First-principles data

wurtzite AlN in P6_3mc, H-Zn pair (H_{i}–Zn_{Al}), charge -1, spin 1/2, about Cs symmetry, nucleus: N with 3 Al at 1.84 to 1.88 Å, 1 Zn at 2.04 Å and 1 H at 2.07 Å, 2.07 Å from the atom with the most spin, mean of 2 alike by hybrid DFT (HSE06) (remark: this charge is never the stable one) -> principal component of A(¹⁴N) with the smallest absolute value 13.5 MHz, principal component of A(¹⁴N) with the second-largest magnitude 13.6 MHz, A(¹⁴N) principal value (largest in magnitude) 26.8 MHz, core spin-polarisation contribution to the ¹⁴N Fermi contact term -4.01 MHz
clean Ru(0001) surface, C atom (in C7H9Ru; bonded to 3 C and Ru) of the adsorbed product of the step Ru(EtCp)2 → Ru(EtCp)* + EtCp*, adsorbate coverage of 0.99 per nm² by r²SCAN+rVV10 (remark: the product may have lower forms) -> shortest C–C bond 1.43 angstrom, longest C–C bond 1.50 angstrom, C-Ru bond distance 2.31 angstrom, height above the topmost non-hydrogen atom of the adsorbate-free surface 3.8 angstrom
gaseous InH, name: indium monohydride by binary-encounter-Bethe (BEB) theory on Hartree-Fock orbitals with an ωB97M-V threshold (remark: this method missed its lab check) -> maximum total EI cross section 5.26 Å²
monoclinic HfO2 in P21/c, Sn on Hf's site next to Ta on Hf's site, net spin 1 μB at charge 0 and 0 μB at charge -1 by DFT (r2SCAN) (remark: one charge is never the lowest (negative U); from an extrapolated curve; such barriers missed their lab check, and real ones can be far lower) -> electron capture barrier E_b (classical, CCD, initial charge state q = 0) 0.00 eV
amorphous Nb2O5, reaction Nb-O + CH3OH → Nb-OCH3 + H-O of one molecule with one Nb-O bond, at one 2.05 Å bond picked as typical, with the attacked Nb bonded to 7 O, and the leaving O to 2 Nb at an angle of 110° to the bond by r²SCAN+rVV10 (remark: a learned potential made the glass; other bonds change too; the attacked bond doesn't fully break) -> ZPE(TS) − ZPE(free gas) − ZPE(empty glass) 0.01 eV, ΔZPE of reaction (vs. free molecule + bare glass) 0.11 eV
cubic BN in F-43m, vacancy-Ca pair (V_{B}–Ca_{B}), ground-state configuration along the migration path by hybrid DFT (HSE06) (remark: not checked against measurements) -> charge-state -4 relaxation volume, Fermi level pinned to the valence band edge 20.1 Å3, charge-state -4 relaxation volume, Fermi level pinned to the conduction band edge 17.9 Å3
2H-WSe2, Re-for-W substitution (Re_{W}), N↑ − N↓ equivalent to 0 μB at q = +1 and 1 μB at q = 0 by DD-r²SCAN (remark: such barriers missed their lab check, and real ones can be far lower) -> classical barrier for hole capture at charge state 0 (configuration-coordinate diagram) 0.86 eV
gaseous BrO2, name: bromine dioxide by binary-encounter-Bethe (BEB) theory on Hartree-Fock orbitals with an ωB97M-V threshold (remark: not checked against measurements; its ionization threshold is unsure) -> total electron impact ionisation cross-section at 12 eV 0.0771 Å², total electron impact ionisation cross-section at 15 eV 0.427 Å²
P on Si's site with added H near the interface of nitrided SiO2 on 4H-SiC(11-20), depth 2.2 Å in 4H-SiC, interface 1 by HISS (remark: one site in one model; shallow levels aren't counted; its depth differs with its charge) -> lowest-formation-energy charge state with the Fermi level at the valence band edge of 4H-SiC 2 e, defect charge state with the Fermi level at the conduction band edge of 4H-SiC 0.00 e
unsupported (10-10) slab of corundum-type α-Ga2O3 (space group R-3c) containing 10 cation layers, Miller indices referred to a 5.0 × 5.0 × 13.4 Å cell, 3 HF adsorbed per 67 Å² surface cell on each side by PBEsol on r²SCAN+rVV10 geometries (remark: not checked against measurements; sensitive to the arrangement of H) -> absolute difference in E_vac between the top and bottom surfaces 0.00 eV
α-cristobalite SiO2(101) surface with a single-silanol density of 4.9 nm⁻², reaction O-Co(C5H5)* + N2H4 → O-Co(NHNH2)* + CpH (co-reactant's ligand exchange; following O-H* + CoCp2 → O-Co(C5H5)* + CpH; the grafted Co is bonded to one O and one OH of the surface), slab model with a 1.63 nm² lateral cell by ωB97M-V//r²SCAN+rVV10 (remark: not checked against measurements; its electronic state is in doubt; the reference surface isn't in its lowest form) -> adsorption energy before reaction, E(adsorbed) − E(separated) -1.45 eV, overall reaction energy at the best site found, separated reactants to separated products 1.11 eV, energy change from separated reactants to products still adsorbed on the surface 0.23 eV
germanium-doped BAs (F-43m) with a dopant concentration of 5.7×10²⁰ atoms/cm³ (1.56% of the arsenic replaced), periodically repeated neutral dopants, lattice constants fixed at the undoped r2SCAN values, no SOC by LAK on r²SCAN geometries (remark: not checked against measurements) -> number of free holes contributed by each dopant atom 1